Simulation summary

Q: What does r²SCAN give for Ti2Rh5As in Pbam?
A: The NN Rh–As separation is 2.50 Å and the NN Ti–Rh separation is 2.62 Å.

Task: estimate the r2SCAN+rVV10 result for C12H10CoN8 in P-1.
Answer: bulk/shear modulus ratio 2.09, longitudinal wave velocity 3.88 km/s, transverse acoustic velocity 2.10 km/s, Debye-averaged speed of sound 2.34 km/s, Debye temperature 324 K and minimum lattice thermal conductivity κ_min 0.97 W m-1 K-1

Q: What does r²SCAN give for LaYNiRh in Amm2?
A: The imaginary part of the dielectric constant due to interband transitions at 3 eV is 14 and the imaginary part of the dielectric constant due to interband transitions at 5 eV is 6.8.

Task: estimate the r2SCAN+rVV10 result for C21H15F2NO in P21.
Answer: distance to the convex hull 235 meV per atom, cohesive energy 5.31 eV per atom and volumetric mass density 1.47 g/cm^3

Task: estimate the r²SCAN result for the Mössbauer signal from 121Sb nuclei in Sr3Rh4Sb4 in Immm.
Answer: site-averaged isomer shift δIS (rel. to InSb) 1.46 mm/s

Task: estimate the r2SCAN+rVV10 result for C20H28Na2O26Zn in C2/m.
Answer: 3d-projected electron count per Zn site in the occupied bands 10, occupied Zn 3d band center relative to the valence band maximum -3.18 eV, 1s-projected electron count per H site in the occupied bands 0.4, occupied H 1s band center relative to the valence band maximum -6.52 eV, 2p-projected electron count per C site in the occupied bands 2.4 and occupied C 2p band center relative to the valence band maximum -4.94 eV

Q: What does r2SCAN shifted to the HSE06 gap give for Cu3TaTeSe2S in Cm?
A: The calculated onset–gap separation (E_onset − E_gap) is 0.66 eV, the photon energy hν at the 10 per micron onset of direct absorption is 3.03 eV, the direct absorption coefficient at 589 nm is 0.00 per μm and the η_max of an ideal 0.5 μm thick solar cell (direct transitions only) is 4.7 %.

Q: What does r²SCAN give for Ni2AuSn2Sb2 in R-3m?
A: The elastic tensor component C11 is 137 GPa, the elastic tensor component C12 is 76.7 GPa, the elastic tensor component C13 is 75.3 GPa, the elastic tensor component C33 is 155 GPa, the elastic tensor component C44 is 33.1 GPa and the elastic tensor component C14 is -15.6 GPa.